Simulation summary

We ran GGA-PBEsol on In3Ga2As2Sb3 in R3m and found that its bulk modulus is 51 GPa.

We ran DFT-LDA on Sr2CN2BrI in Cm and found that its calculated band gap is 3.66 eV.